Simulation summary

HfSnGe2O8 [Cm] by GGA-PBE -> crystallographic density Dx 6.295 g/cc, mean distance to the closest neighbouring atom 1.937 angstrom, lattice parameter a 10.73 angstrom, b-axis length 3.896 angstrom, cell length c 7.711 angstrom, β (conventional cell) 111.0 deg